compound, system, theory, remark, result
α-Al2O3, "Ta_i center, total magnetic moment 0 μB for q = +3 and 1 μB for q = +2, metastable configuration at q = +2", DFT-HSE06, one charge is never the lowest (negative U); it has rearranged away from the named sites, "generalized coordinate change ΔQ, charge states +3/+2 1.47 amu^½ Å; largest single-atom relaxation between charge states +3 and +2 0.10 Å"
baddeleyite-type HfO2, "Va_O-Sr_Hf complex, O site with 3 Hf ligands, mean bond length 2.08 Å, net spin moment 1 μB when the charge is -1 and 0 μB when it is -2", DFT-r2SCAN, -, "generalized coordinate change ΔQ, charge states -1/-2 2.83 amu^½ Å; largest single-atom relaxation between charge states -1 and -2 0.15 Å"